Computed values

[DFT-r2SCAN] Y3Pt4 (R-3): calculated density = 12.12 g/cm3, ΔE vs. competing phases = -4 meV per atom, cohesive energy (E_coh) = 6.30 eV per atom, N(E_F) = 0.34 per eV per atom
[r²SCAN+rVV10] LiBiS2 (C2/c): donor level depth E_C − E_D (hydrogenic model) = 0.5 meV, donor Bohr radius = 134.5 angstrom, static dielectric constant for point-charge screening = 120.0
[r²SCAN+rVV10] CsTaTe3 (P63/mmc): formation energy = -0.74 eV per atom
[DFT-r2SCAN] Al2TeO6 (P321): net magnetization = 0.00 Bohr magnetons per atom